Simulation summary

## monoclinic In2B2As3Sb(010) slab (space group Cm), film thickness 9.3 Å
optB88-vdW results
ionization potential (IP): 4.74 eV